Calculated properties

Formula  Symmetry  Method  Electronic DOS in a window of about ±0.4 eV centered on the Fermi energy [states/eV per atom]
Zn10Cu2La  P-1  r2SCAN meta-GGA  0.322